Computed values

r2SCAN + Boltzmann transport predicts that B11 TiCu (remark: this method missed its lab check) has an a-axis phonon-limited resistivity at 673 K of 39.1 μΩ cm, a c-axis phonon-limited resistivity at 673 K of 63.0 μΩ cm and an average electrical resistivity over crystal directions at 673 K, phonon scattering only of 44.8 μΩ cm.
r2SCAN + Boltzmann transport predicts that CaAg in Cmcm (remark: this method missed its lab check) has an a-axis phonon-limited resistivity at 673 K of 31.6 μΩ cm, an electron-phonon resistivity at 673 K along [010] of 29.2 μΩ cm, a c-axis phonon-limited resistivity at 673 K of 15.6 μΩ cm and an average electrical resistivity over crystal directions at 673 K, phonon scattering only of 23.1 μΩ cm.
RPBE + Boltzmann transport gives W5Si3 in I4/mcm (remark: the same calculation in r2SCAN missed its lab check; the mean free path is too short for Boltzmann transport to be reliable) an a-axis phonon-limited resistivity at 673 K of 127 μΩ cm, a c-axis phonon-limited resistivity at 673 K of 154 μΩ cm and an average electrical resistivity over crystal directions at 673 K, phonon scattering only of 135 μΩ cm.
r2SCAN + Boltzmann transport gives ε-Au3In (a < b setting) (remark: this method missed its lab check) an a-axis phonon-limited resistivity at 673 K of 21.3 μΩ cm, an electron-phonon resistivity at 673 K along [010] of 27.6 μΩ cm, a c-axis phonon-limited resistivity at 673 K of 28.9 μΩ cm and an average electrical resistivity over crystal directions at 673 K, phonon scattering only of 25.5 μΩ cm.
PBEsol + Boltzmann transport gives MnP-type NiSi in Pnma (remark: the same calculation in r2SCAN missed its lab check) an a-axis phonon-limited resistivity at 673 K of 21.0 μΩ cm, an electron-phonon resistivity at 673 K along [010] of 22.0 μΩ cm, a c-axis phonon-limited resistivity at 673 K of 21.9 μΩ cm and an average electrical resistivity over crystal directions at 673 K, phonon scattering only of 21.6 μΩ cm.
r2SCAN + SOC + Boltzmann transport predicts that L11 PtCu (remark: the same calculation in r2SCAN missed its lab check) has an a-axis phonon-limited resistivity at 673 K of 8.33 μΩ cm, a c-axis phonon-limited resistivity at 673 K of 14.7 μΩ cm and an average electrical resistivity over crystal directions at 673 K, phonon scattering only of 9.74 μΩ cm.
RPBE + Boltzmann transport predicts that palladosilicide (Pd2Si) (remark: the same calculation in r2SCAN missed its lab check; the phonons aren't converged) has an a-axis phonon-limited resistivity at 673 K of 62.8 μΩ cm, a c-axis phonon-limited resistivity at 673 K of 46.7 μΩ cm and an average electrical resistivity over crystal directions at 673 K, phonon scattering only of 56.3 μΩ cm.
RPBE + Boltzmann transport gives CuAuSn in I4/mmm (remark: the same calculation in r2SCAN missed its lab check) an a-axis phonon-limited resistivity at 673 K of 28.4 μΩ cm, a c-axis phonon-limited resistivity at 673 K of 40.0 μΩ cm and an average electrical resistivity over crystal directions at 673 K, phonon scattering only of 31.5 μΩ cm.
RPBE + Boltzmann transport predicts that LuSi in Cmcm (remark: the same calculation in r2SCAN missed its lab check) has an a-axis phonon-limited resistivity at 673 K of 132 μΩ cm, an electron-phonon resistivity at 673 K along [010] of 81.2 μΩ cm, a c-axis phonon-limited resistivity at 673 K of 24.1 μΩ cm and an average electrical resistivity over crystal directions at 673 K, phonon scattering only of 48.9 μΩ cm.
PBEsol + Boltzmann transport gives Ti2PbC MAX phase (remark: the same calculation in r2SCAN missed its lab check) an a-axis phonon-limited resistivity at 673 K of 34.4 μΩ cm, a c-axis phonon-limited resistivity at 673 K of 116 μΩ cm and an average electrical resistivity over crystal directions at 673 K, phonon scattering only of 45.0 μΩ cm.
PBEsol + Boltzmann transport gives Al6Re in Cmcm (remark: the same calculation in r2SCAN missed its lab check) an a-axis phonon-limited resistivity at 673 K of 189 μΩ cm, an electron-phonon resistivity at 673 K along [010] of 89.7 μΩ cm, a c-axis phonon-limited resistivity at 673 K of 97.5 μΩ cm and an average electrical resistivity over crystal directions at 673 K, phonon scattering only of 112 μΩ cm.
RPBE + Boltzmann transport predicts that L10 CuAu (remark: the same calculation in r2SCAN missed its lab check; the lattice has imaginary phonons at 295 K in one or more functionals) has an a-axis phonon-limited resistivity at 673 K of 7.65 μΩ cm, a c-axis phonon-limited resistivity at 673 K of 8.26 μΩ cm and an average electrical resistivity over crystal directions at 673 K, phonon scattering only of 7.84 μΩ cm.
RPBE + Boltzmann transport predicts that filled Re3B-type V3PN (remark: the same calculation in r2SCAN missed its lab check; the phonons aren't converged; the mean free path is too short for Boltzmann transport to be reliable) has an a-axis phonon-limited resistivity at 673 K of 207 μΩ cm, an electron-phonon resistivity at 673 K along [010] of 316 μΩ cm, a c-axis phonon-limited resistivity at 673 K of 145 μΩ cm and an average electrical resistivity over crystal directions at 673 K, phonon scattering only of 201 μΩ cm.
r2SCAN + SOC + Boltzmann transport predicts that breithauptite (NiSb) in P6_3/mmc (remark: the same calculation in r2SCAN missed its lab check) has an a-axis phonon-limited resistivity at 673 K of 19.4 μΩ cm, a c-axis phonon-limited resistivity at 673 K of 24.9 μΩ cm and an average electrical resistivity over crystal directions at 673 K, phonon scattering only of 20.9 μΩ cm.
r2SCAN + Boltzmann transport gives Pd2In3 in P-3m1 (remark: this method missed its lab check) an a-axis phonon-limited resistivity at 673 K of 17.7 μΩ cm, a c-axis phonon-limited resistivity at 673 K of 27.1 μΩ cm and an average electrical resistivity over crystal directions at 673 K, phonon scattering only of 20.0 μΩ cm.
RPBE + Boltzmann transport gives WAlB MAB phase (remark: the same calculation in r2SCAN missed its lab check) an a-axis phonon-limited resistivity at 673 K of 33.1 μΩ cm, an electron-phonon resistivity at 673 K along [010] of 153 μΩ cm, a c-axis phonon-limited resistivity at 673 K of 56.1 μΩ cm and an average electrical resistivity over crystal directions at 673 K, phonon scattering only of 55.0 μΩ cm.
r2SCAN + Boltzmann transport gives Cu3Sn in P63/mmc (remark: this method missed its lab check) an a-axis phonon-limited resistivity at 673 K of 17.6 μΩ cm, a c-axis phonon-limited resistivity at 673 K of 14.8 μΩ cm and an average electrical resistivity over crystal directions at 673 K, phonon scattering only of 16.5 μΩ cm.
PBEsol + Boltzmann transport gives AuAl in P2_1/m (remark: the same calculation in r2SCAN missed its lab check) a xx component of the phonon-limited resistivity tensor at T = 673 K, a direction of 37.4 μΩ cm, a ρ_yy at 673 K (phonon-limited, along b) of 30.5 μΩ cm, a phonon-limited resistivity at 673 K, zz component of 17.0 μΩ cm, an off-diagonal xz component of the phonon-limited resistivity tensor at 673 K of 2.40 μΩ cm and an average electrical resistivity over crystal directions at 673 K, phonon scattering only of 25.2 μΩ cm.
PBEsol + Boltzmann transport gives LiPd in P-6m2 (remark: the same calculation in r2SCAN missed its lab check) an a-axis phonon-limited resistivity at 673 K of 5.87 μΩ cm, a c-axis phonon-limited resistivity at 673 K of 22.3 μΩ cm and an average electrical resistivity over crystal directions at 673 K, phonon scattering only of 7.79 μΩ cm.